We ran PET-OMat-S (machine-learned potential) on RuNiCo<sub>8</sub>Ir<sub>2</sub> (C2, No. 5) and found that its modulus of rigidity (Hill average) is 102.6 GPa, its VRH Young's modulus is 256.1 GPa, its Poisson's ratio ν<sub>H</sub> in the Hill approximation is 0.248, its longitudinal sound velocity v<sub>l</sub> (polycrystalline) is 5.083 km s⁻¹, its polycrystalline transverse sound velocity is 2.941 km s⁻¹ and its elastic Debye temperature θ<sub>D</sub> is 426.3 K.
We ran PET-OMAD-S (machine-learned potential) on In<sub>2</sub>Cu<sub>3</sub> (C2/m, No. 12) and found that its modulus of rigidity (Hill average) is 34.04 GPa, its VRH Young's modulus is 91.46 GPa, its ΔE (vs. P-3m1 phase) is 30.32 meV atom⁻¹, its Poisson's ratio ν<sub>H</sub> in the Hill approximation is 0.344, its longitudinal sound velocity v<sub>l</sub> (polycrystalline) is 4.014 km s⁻¹ and its polycrystalline transverse sound velocity is 1.959 km s⁻¹.
We ran PET-OMat-S (machine-learned potential) on Cd<sub>3</sub>Be<sub>2</sub>Se<sub>3</sub>Te<sub>2</sub> (R3m, No. 160) and found that its modulus of rigidity (Hill average) is 17.10 GPa, its VRH Young's modulus is 45.57 GPa, its elastic tensor component C<sub>11</sub> is 62.82 GPa, its elastic tensor component C<sub>12</sub> is 31.89 GPa, its elastic tensor component C<sub>13</sub> is 31.73 GPa and its elastic tensor component C<sub>33</sub> is 101.5 GPa.
We ran MACE-MPA-0 (machine-learned potential) on CuNiNa<sub>2</sub>As<sub>2</sub> (P-6m2, No. 187) and found that its modulus of rigidity (Hill average) is 15.26 GPa, its VRH Young's modulus is 40.99 GPa, its elastic tensor component C<sub>11</sub> is 94.76 GPa, its elastic tensor component C<sub>12</sub> is 64.39 GPa, its elastic tensor component C<sub>13</sub> is 17.44 GPa and its elastic tensor component C<sub>33</sub> is 49.73 GPa.
We ran MACE-MPA-0 (machine-learned potential) on Pd<sub>4</sub>CoFe<sub>3</sub> (C2/m, No. 12) and found that its modulus of rigidity (Hill average) is 77.86 GPa, its VRH Young's modulus is 203.0 GPa, its Poisson's ratio ν<sub>H</sub> in the Hill approximation is 0.303, its longitudinal sound velocity v<sub>l</sub> (polycrystalline) is 5.328 km s⁻¹, its polycrystalline transverse sound velocity is 2.830 km s⁻¹ and its elastic Debye temperature θ<sub>D</sub> is 391.4 K.
When Ni<sub>2</sub>Co (C2/m, No. 12) is calculated with PET-OMat-S (machine-learned potential), the modulus of rigidity (Hill average) is 98.15 GPa, the VRH Young's modulus is 250.5 GPa, the Poisson's ratio ν<sub>H</sub> in the Hill approximation is 0.276, the longitudinal sound velocity v<sub>l</sub> (polycrystalline) is 5.918 km s⁻¹, the polycrystalline transverse sound velocity is 3.292 km s⁻¹ and the elastic Debye temperature θ<sub>D</sub> is 494.1 K.
We ran PET-OMat-S (machine-learned potential) on Ti4CoGa3 (Pmm2) and found that its modulus of rigidity (Hill average) is 58.84 GPa, its VRH Young's modulus is 152.2 GPa, its Poisson's ratio ν<sub>H</sub> in the Hill approximation is 0.293, its longitudinal sound velocity v<sub>l</sub> (polycrystalline) is 5.725 km s⁻¹, its polycrystalline transverse sound velocity is 3.098 km s⁻¹ and its elastic Debye temperature θ<sub>D</sub> is 412.3 K.
When AgSn2InTe4 (P2/m) is calculated with PET-OMAD-S (machine-learned potential), the modulus of rigidity (Hill average) is 19.19 GPa, the VRH Young's modulus is 51.09 GPa, the Poisson's ratio ν<sub>H</sub> in the Hill approximation is 0.331, the longitudinal sound velocity v<sub>l</sub> (polycrystalline) is 3.267 km s⁻¹, the polycrystalline transverse sound velocity is 1.641 km s⁻¹ and the elastic Debye temperature θ<sub>D</sub> is 179.8 K.
We ran PET-MAD-S 1.6 (machine-learned potential) on HfFr<sub>2</sub>Cl<sub>6</sub> (P-3m1, No. 164) and found that its modulus of rigidity (Hill average) is 6.81 GPa, its VRH Young's modulus is 17.49 GPa, its elastic tensor component C<sub>11</sub> is 28.68 GPa, its elastic tensor component C<sub>12</sub> is 10.46 GPa, its elastic tensor component C<sub>13</sub> is 6.19 GPa and its elastic tensor component C<sub>33</sub> is 20.98 GPa.
We ran MACE-MPA-0 (machine-learned potential) on CuCoBa<sub>2</sub>N (P4/mmm, No. 123) and found that its modulus of rigidity (Hill average) is 18.81 GPa, its VRH Young's modulus is 49.62 GPa, its elastic tensor component C<sub>11</sub> is 72.08 GPa, its elastic tensor component C<sub>12</sub> is 17.89 GPa, its elastic tensor component C<sub>13</sub> is 22.60 GPa and its elastic tensor component C<sub>33</sub> is 172.0 GPa.
We ran PET-OMat-S (machine-learned potential) on Sn<sub>4</sub>PbSe<sub>5</sub> (I4/m, No. 87) and found that its modulus of rigidity (Hill average) is 22.05 GPa, its VRH Young's modulus is 57.11 GPa, its Poisson's ratio ν<sub>H</sub> in the Hill approximation is 0.295, its longitudinal sound velocity v<sub>l</sub> (polycrystalline) is 3.462 km s⁻¹, its polycrystalline transverse sound velocity is 1.867 km s⁻¹ and its elastic Debye temperature θ<sub>D</sub> is 203.7 K.
We ran WC on wurtzite HgTe and found that its modulus of rigidity (Hill average) is 13.43 GPa, its VRH Young's modulus is 36.37 GPa, its elastic tensor component C<sub>11</sub> is 60.56 GPa, its elastic tensor component C<sub>12</sub> is 35.51 GPa, its elastic tensor component C<sub>13</sub> is 27.47 GPa and its elastic tensor component C<sub>33</sub> is 72.18 GPa. As measured, HgTe (F-43m) has a shear modulus of 14.6 GPa (290 K, Hill average from single-crystal stiffnesses) and a Young's modulus of 39.4 GPa (290 K, Hill average from single-crystal stiffnesses).
When AlCuBr<sub>4</sub> (I-4, No. 82) is calculated with PET-MAD-S 1.6 (machine-learned potential), the modulus of rigidity (Hill average) is 7.95 GPa, the VRH Young's modulus is 19.41 GPa, the elastic tensor component C<sub>11</sub> is 17.60 GPa, the elastic tensor component C<sub>12</sub> is 4.24 GPa, the elastic tensor component C<sub>13</sub> is 10.97 GPa and the elastic tensor component C<sub>33</sub> is 23.25 GPa.
When MoTa<sub>2</sub>Ti (P4/mmm, No. 123) is calculated with PET-OMat-S (machine-learned potential), the modulus of rigidity (Hill average) is 39.02 GPa, the VRH Young's modulus is 108.5 GPa, the ΔE (vs. Immm phase) is 1.87 meV atom⁻¹, the Poisson's ratio ν<sub>H</sub> in the Hill approximation is 0.391, the longitudinal sound velocity v<sub>l</sub> (polycrystalline) is 4.231 km s⁻¹ and the polycrystalline transverse sound velocity is 1.792 km s⁻¹.
When GeGaBiSe (P3m1, No. 156) is calculated with BLYP+D3 (remark: doubtful: it relaxed to a cell whose proportions differ from the given one's by over 8%), the modulus of rigidity (Hill average) is 16.39 GPa, the VRH Young's modulus is 41.96 GPa, the elastic tensor component C<sub>11</sub> is 71.85 GPa, the elastic tensor component C<sub>12</sub> is 20.75 GPa and the elastic tensor component C<sub>13</sub> is 19.95 GPa.
When C10H6Br6N2O2 (P-1) is calculated with SevenNet-0+D3(BJ) (machine-learned potential) (remark: doubtful: it relaxed to a cell whose proportions differ from the given one's by over 8%), the modulus of rigidity (Hill average) is 4.65 GPa, the VRH Young's modulus is 12.06 GPa and the Poisson's ratio ν<sub>H</sub> in the Hill approximation is 0.298.